Simulation summary

Within r²SCAN+rVV10, ordered Mg0.2Hg0.8S [P3m1] is found to have an average atomic basin volume of magnesium from Bader analysis of 6.6 Å^3, an average atomic basin volume of mercury from Bader analysis of 24.9 Å^3 and an average atomic basin volume of sulfur from Bader analysis of 28.7 Å^3.